Computed values

* F6GaNaRb2 in Fm-3m: DFT-r2SCAN electron effective mass 0.53 m₀
* ZnFeO(AsO4) in P212121: r2SCAN+U splitting between the top valence band and the next same-spin band 0.00 eV
* B2CaRh2 in I4/mmm: DFT-r2SCAN real part of the dielectric function at 633 nm 3.6, Im(ε) at 633 nm 13
* Al3Mg6Sr2 in P-62m: DFT-r2SCAN average QTAIM charge of Sr 1.34 e, average QTAIM charge of Mg 0.94 e, average QTAIM charge of Al -2.77 e